ωB97M-V/C-PCM//B3LYP-D4 gives hydrolysis of the B-O bond in BF2-OSi(OH)3 (a borosilicate glass cluster model) by water in aqueous solution (in neat water with 3 additional explicit waters, associative route) (remark: this method missed its lab check; the change with temperature is unreliable) a log10 of the Eyring rate per bond in s⁻¹ (80 °C, in pure water) of 7.4 and a log10 of the Eyring rate per bond in s⁻¹ (160 °C, in pure water) of 8.6.
a collision-limit estimate on CCSD(T)//PBE0-D3(BJ) predicts that the gas-phase reaction GaH(NMe2)2 → Ga(NMe2)2 + H (remark: not checked against measurements) has a log10 of an upper bound on the high-pressure rate constant in s⁻¹ (200 °C) of -21.7, a log10 of an upper bound on the high-pressure rate constant in s⁻¹ (300 °C) of -15.0 and a log10 of an upper bound on the high-pressure rate constant in s⁻¹ (400 °C) of -10.3.
harmonic transition-state theory on rev-vdW-DF2 predicts that CHCC* → CCC* + H* on Ru(10-15) (remark: this method missed its lab check on barriers) has a log10 of the forward rate constant in s⁻¹ (200 °C) of 1.6, a log10 of the forward rate constant in s⁻¹ (300 °C) of 3.7, a log10 of the forward rate constant in s⁻¹ (400 °C) of 5.1 and a log10 of the backward rate constant in s⁻¹ (300 °C, per site at unit coverages) of 5.5.
r2SCAN ΔSCF on r2SCAN+rVV10 geometries predicts that a Si atom (in SiH3; bonded to 3 H, and to O of the surface) of the adsorbed product of the step O-H* + Si2H6 → O-SiH3* + SiH4 on (101) surface of α-cristobalite SiO2 with a single-silanol density of 4.9 nm⁻² (coverage = 0.61/nm2) (remark: its lab check passed, but had no case like this; the product may have lower forms) has a core-level Si 2p3/2 binding energy (from the vacuum level of the adsorbate-free surface, calibrated to one measured line) of 107.40 eV, a core-level Si 2p3/2 binding-energy shift (relative to the substrate's own line) of -1.25 eV, an initial-state part of the Si 2p3/2 shift (relative to the substrate's own line) of -1.32 eV and a final-state (screening) part of the Si 2p3/2 shift (relative to the substrate's own line) of 0.07 eV.
r2SCAN+rVV10 gives the band of the skeletal bend at C bonded to Mo and O (mixed with the skeletal bend at Mo bonded to five C and O; skeletal bend at O bonded to C and Hf; the 3rd highest in wavenumber of 3 such; 4 modes per cell) at the reacting site after the step Mo(CO)6 → Mo(CO)5* + CO on hydroxylated monoclinic HfO2(-111), with 2.3 terminal OH and 2.3 bridging OH per nm² (1.3 nm² cell) (remark: not checked against measurements; the product may have lower forms) an infrared intensity (per cell, field normal to the surface) of 0.7 km/mol.
r2SCAN+rVV10 predicts that (La, Ga) co-substituted perovskite CaTiO3 (1 La on Ca sites and 1 Ga on Ti sites per 8 formula units) (single SQS, zero stress, space group P1, pseudocubic axes with a ≤ b ≤ c) (remark: this method missed its lab check; the cell is polar, so this may be a frozen ferroelectric's response) has a soft-mode frequency along a of 131 cm-1, a soft-mode frequency along b of 73 cm-1, a soft-mode frequency along c of 91 cm-1, a soft-mode share of the ionic permittivity along a of 0.50, a soft-mode share of the ionic permittivity along b of 0.65 and a soft-mode share of the ionic permittivity along c of 0.11.
RPBE ΔSCF on r2SCAN+rVV10 geometries predicts that a C atom (bonded to 3 H and N; one of 8 alike) of intact adsorbed Zr(NMe2)4 on Mo(110)-(2×1)-O (θ = 1/2, 3-fold hollow sites) (coverage = 0.89/nm2) (remark: its lab check passed, but had no case like this; partly dissociated, with a bond stretched by over 18%) has a core-level C 1s binding energy (from the Fermi level, calibrated to one measured line) of 285.26 eV.
scalar-relativistic r2SCAN gives an isolated Mn⁰–Mn⁰ atom pair (spin treatment: unrestricted, state: lowest found) an expectation value of S² (0.5 Å apart) of 2.01, an expectation value of S² (0.6 Å apart) of 2.01, an expectation value of S² (0.7 Å apart) of 2.02, an expectation value of S² (0.8 Å apart) of 2.02, an expectation value of S² (0.9 Å apart) of 2.01 and an expectation value of S² (1 Å apart) of 2.01.
LAK on r2SCAN geometries predicts that an O atom (bonded to 2 In and 1 Ga; 2.55 Å from the defect) at an O vacancy holding one H (charge -1; as H on metal; the missing O was bonded to 1 In and 2 Ga; nearest metals Ga at 2.0 Å, In at 2.1 Å, Ga at 2.2 Å, Ga at 2.6 Å and Ga at 3.4 Å) in a-InGaZnO (In:Ga:Zn = 2:3:1) (remark: such values missed their lab check; a learned potential made the glass; it may ionize in a larger cell; metals trap two of the electrons, and in HSE06 such forms are almost never as stable as charge +1) has a quadrupole coupling C_Q of ¹⁷O of 4.65 MHz.
harmonic transition-state theory on r2SCAN+rVV10//rev-vdW-DF2 gives CH3C(CH)CH* dissociation into CH3CCH* and CH* on the Al/Ni-terminated NiAl(110) surface (remark: the same calculation in rev-vdW-DF2 missed its lab check on barriers) a log10 of the forward rate constant in s⁻¹ (200 °C) of 2.9, a log10 of the forward rate constant in s⁻¹ (300 °C) of 4.6, a log10 of the forward rate constant in s⁻¹ (400 °C) of 5.8 and a log10 of the backward rate constant in s⁻¹ (300 °C, per site at unit coverages) of 4.6.
r2SCAN + Boltzmann transport with a constant mean free path gives Ni12SrB6 (space group R-3m) (r²SCAN geometry) (remark: not checked against measurements) a transverse orbital magnetoresistance Δρ/ρ (averaged over three axes, with field times mean free path at 100 T nm) of 2.4 %, a transverse orbital magnetoresistance Δρ/ρ (averaged over three axes, with field times mean free path at 1000 T nm) of 47 %, a longitudinal orbital magnetoresistance Δρ/ρ (averaged over three axes, with field times mean free path at 100 T nm) of 1.1 % and a longitudinal orbital magnetoresistance Δρ/ρ (averaged over three axes, with field times mean free path at 1000 T nm) of 22 %.
HSE06 on r2SCAN+rVV10 geometries gives the 180° domain wall on (100) in polar orthorhombic (Pca21) Hf0.5Zr0.5O2 (with the tetragonal pattern kept and the polar layers in register, cations ordered in planes that alternate along c, at -3% biaxial strain across the polar axis) (remark: not checked against measurements) a computed band gap (of a single domain, on the supercell's k-mesh) of 5.61 eV, a computed band gap (with the walls, on the supercell's k-mesh) of 5.30 eV, a valence band edge relative to a single domain's of 0.17 eV and a conduction band edge relative to a single domain's of -0.14 eV.
r2SCAN+rVV10 predicts that antipolar orthorhombic (Pbca) HfO2 doped with 6.25 cat.% Ce (polar-phase (111) in-plane lattice, ε∥ = -1%, this phase in its lowest-energy epitaxial orientation, single quasirandom Hf30Ce2O64 supercell) has a mean Bader charge of Ce of 2.41 e, a mean Bader charge of Hf of 2.73 e and a mean Bader charge of O of -1.35 e.
rev-vdW-DF2 gives I on S's site in free-standing monolayer 2H-WS2 (remark: a further charge may be stable) a most stable charge with Fermi level in mid gap of 1 e.
LC-ωPBE-D3(BJ)/SMD//B3LYP-D4 predicts that the aqueous cleavage of the Ge-N bond of Ge(OH)3-NHGeH3 (a cluster model of germanium oxynitride) by HF2⁻ (3 additional explicit H₂O, etchant at 1 mol L⁻¹, associative reaction path) (remark: this method missed its lab check) has a Gibbs energy of the product complex relative to the separated reactants (25 °C) of -20.9 kJ/mol.
HSE06 (partly with r2SCAN force constants) + T-matrix and Boltzmann transport predicts that an interstitial chromium atom in zincblende boron monophosphide (space group F-43m) (neutral defects, 1 × 10²⁰ cm⁻³, 300 K, RTA) (remark: the same calculation in r2SCAN missed its lab check; from a small supercell, whose images affect the defect strongly) has a phonon frequency (below which 50% of the heat is carried) of 3.0 THz and a phonon mean free path (below which 50% of the heat is carried) of 1000 nm.
B2GP-PLYP-D3(BJ)//ωB97X-D3(BJ) predicts that the gas-phase dissociative ionization e⁻ + BClI → BCl⁺ + I + 2 e⁻ (remark: not checked against measurements) has a thermochemical threshold energy at 0 K of 11.70 eV.
DD-PBE0 on HSE06 geometries predicts that an interstitial nitrogen atom in 3C-carborundum (3C polytype, charge 0, spin 1/2, about C2v symmetry, nucleus: Si with 1 N at 1.70 Å and 3 C at 1.85 to 1.90 Å, 2.52 Å from the atom with the most spin, mean of 2 alike) has a net spin on the atom (in its Voronoi cell) of 0.021 electrons.
LAK on r2SCAN geometries predicts that an O atom (bonded to 2 Ga and 1 Zn; 3.14 Å from the defect) at an O vacancy holding two H (charge +2; as one H on metal and a hydroxyl; the missing O was bonded to 1 In and 2 Ga; nearest metals Ga at 1.6 Å, Ga at 2.0 Å, In at 2.6 Å, Ga at 3.2 Å and Ga at 3.3 Å) in amorphous In-Ga-Zn oxide (In:Ga:Zn = 1:4:1) (remark: such values missed their lab check; a learned potential made the glass) has a quadrupole coupling C_Q of ¹⁷O of 4.12 MHz.
r2SCAN-D4//ωB97X-D3(BJ) predicts that the gas-phase dissociative electron attachment e⁻ + MoO(OEt) → Mo(OEt)⁻ + O (remark: not checked against measurements) has a thermochemical threshold energy at 0 K of 6.31 eV.
RPBE on rescaled r2SCAN geometries gives C trapped at a vacancy in W (space group Im-3m) (C next to 5 W, including the vacancy's formation, C taken from diamond) (remark: not checked against measurements) a solution energy (without zero-point energy) of 3.11 eV.
PBEsol on HSE06 geometries gives the model's 2 O atoms bonded to two Hf, one In and one Zn in the amorphous HfO2 in a stack of amorphous HfO2 film on amorphous InGa3Zn2O8 (remark: atoms' shifts narrowly missed their lab check; one small model of the interface; includes this model's interface dipole) a mean initial-state O 1s binding-energy shift (relative to the mean line inside the amorphous InGa3Zn2O8) of -0.64 eV, a lowest initial-state O 1s binding-energy shift (relative to the mean line inside the amorphous InGa3Zn2O8) of -0.67 eV and a highest initial-state O 1s binding-energy shift (relative to the mean line inside the amorphous InGa3Zn2O8) of -0.61 eV.
r2SCAN+rVV10 gives polar Pca2₁ orthorhombic ZrO2 (-3% biaxial strain in the (011) plane of the film) a mean Bader charge of Zr of 2.69 e and a mean Bader charge of O of -1.34 e.
r2SCAN gives an O atom (bonded to 3 Zn; to 4 Zn without the defect; 4.00 Å from the defect) at an O vacancy (charge 0; the missing O was bonded to 4 Zn; nearest metals Zn at 1.5 Å, Zn at 1.6 Å, Zn at 2.3 Å, Zn at 2.4 Å and Zn at 3.6 Å) in amorphous ternary oxide containing gallium and zinc in a mole ratio of 1 to 5 (remark: such values missed their lab check; a learned potential made the glass; the sign means little, as η is near 1) a quadrupole coupling C_Q of ¹⁷O of 2.65 MHz and a field-gradient asymmetry η of 0.94.
HSE06 predicts that an interstitial carbon atom in α-diarsenic tritelluride has a distance from the C atom to its nearest neighbour, As (charge +4) of 1.95 Å, a distance from the C atom to its nearest neighbour, As (charge +2) of 1.93 Å, a distance from the C atom to its nearest neighbour, As (charge +1) of 1.89 Å and a distance from the C atom to its nearest neighbour, As (charge 0) of 2.02 Å.
r2SCAN+rVV10 gives the polar Pca2₁ phase of ZrO2 with 6.25 cat.% Zn and compensating vacancies on 3.12% of O sites (zero stress, single Zr30Zn2O62 SQS cell, homogeneous polarization switching with polar and spacer layers interchanged) (remark: this method missed its lab check; real films switch at far lower fields) an intrinsic coercive field from the path's steepest slope (forward) of 6.8 MV/cm and an intrinsic coercive field from the path's steepest slope (backward) of 2.4 MV/cm.
LAK with a full core hole on r2SCAN geometries gives an O atom (neighbours Zn at 1.92 Å (which has 4 O), Zn at 1.96 Å (4 O), In at 2.27 Å (5 O), In at 2.27 Å (6 O); 2.49 Å from the defect) at an O vacancy (charge +2; the missing O was bonded to 2 In and 1 Zn; nearest metals In at 2.2 Å, Zn at 2.5 Å, Ga at 2.9 Å, In at 3.4 Å and Zn at 3.5 Å) in melt-quenched amorphous InGaZnO4 (quench rate 3 K/ps) (broadening of 1 eV, energy axis shifted so the ZnO peak matches experiment) (remark: such values missed their lab check; a learned potential made the glass) an onset of the O K-edge absorption (where the cross-section reaches 0.25 Mb) of 531.31 eV, a centroid of the O K-edge absorption (over 528 to 548 eV) of 538.52 eV, a peak energy of the O K-edge absorption (1st of 4 peaks) of 532.2 eV, a peak energy of the O K-edge absorption (2nd of 4 peaks) of 534.9 eV, a peak energy of the O K-edge absorption (3rd of 4 peaks) of 539.0 eV and a peak energy of the O K-edge absorption (4th of 4 peaks) of 542.2 eV.
harmonic transition-state theory on r2SCAN+rVV10//rev-vdW-DF2 predicts that the conversion of adsorbed Ta(CH3)3Cl2 and adsorbed SiH3 into adsorbed Ta(CH3)3Cl and adsorbed SiH3Cl on Si-terminated TaSi2(10-12) (remark: the same calculation in rev-vdW-DF2 missed its lab check on barriers; further bonds break past the saddle) has a log10 of the forward rate constant in s⁻¹ (200 °C, per site at unit coverages) of -1.9, a log10 of the forward rate constant in s⁻¹ (300 °C, per site at unit coverages) of 0.8, a log10 of the forward rate constant in s⁻¹ (400 °C, per site at unit coverages) of 2.7 and a log10 of the backward rate constant in s⁻¹ (300 °C, per site at unit coverages) of 1.5.
r2SCAN ΔSCF gives a Zn atom (neighbours O at 1.93, 1.99, 2.00 and 2.01 Å; nearest metal Ga at 3.03 Å) in a-InGaZnO (In:Ga:Zn = 1:2:1) (defect-free, melt-quenched sample 1) (remark: not checked against measurements; a learned potential made the glass) a core-level Zn 2p binding-energy shift (relative to its element's mean in the defect-free film) of 0.07 eV.
transition-state theory on optB88-vdW//r2SCAN+rVV10 gives the reaction O-[C3H9Si]* + HfCl4 → O-HfCl3* + [C3H9Si]Cl at a full inhibitor layer of (dimethylamino)trimethylsilane (bound by SiMe3(NMe2) + H* → SiC3H9* + C2H7N; 3.9 per nm²) on amorphous Ta2O5 with 4.7 OH per nm² (1.27 nm² cell, gas at 10 Pa) (remark: not checked against measurements; a higher saddle may lie on the way; one patch of a glass that a learned potential made; the slab has a lower form; with estimated vibrations) a Arrhenius activation energy of the reaction from the adsorbed state (250 °C) of 2.44 eV, a log10 of the rate constant of the reaction from the adsorbed state in s⁻¹ (250 °C) of -11.4, a log10 of the reverse rate constant in s⁻¹ (250 °C) of 1.3 and a log10 of the reaction probability per collision (250 °C) of -23.2.
PBE0-D3(BJ)//ωB97X-D3(BJ) gives the ionizing collision of an electron with a free SnCl3(OCH2CF3) molecule producing SnCl2(OCH2CF3) + Cl⁺ + 2e (remark: not checked against measurements) a thermochemical threshold energy at 0 K of 16.42 eV.
In the lab, PtSi (Pnma) shows a work function of 5.4 eV (300 K). r2SCAN+rVV10//rev-vdW-DF2 gives the (011) surface of platinum monosilicide (PtSi) (space group Pnma) (outer planes as cut: Pt2/Si2/Si2/Pt2 at depths of 0.0/0.9/1.9/2.7 Å, axes: 5.7 × 3.6 × 6.0 Å) (remark: not checked against measurements) a work function of 5.09 eV.